First-principles data

Calculations on an In atom (bonded to 4 O; to 5 O without the defect; 3.41 Å from the defect) at an O vacancy holding two H (charge +2; as one H on metal and a hydroxyl; the missing O was bonded to 2 In, 1 Ga and 1 Zn; nearest metals Zn at 2.0 Å, Ga at 2.1 Å, In at 2.6 Å, In at 2.7 Å and Ga at 3.3 Å) in amorphous InGaZnO4 of low density (4.75 g/cm³) with r²SCAN (remark: not checked against measurements; a learned potential made the glass; without the cell's charged background, about 0.2 eV higher per unit of positive charge; with the core hole its sign may differ) yield a ΔEB(In 1s, initial state) with respect to the pristine-film In average of 0.30 eV and an initial-state indium 1s core-electron binding energy minus that of the same atom without the defect of 0.74 eV.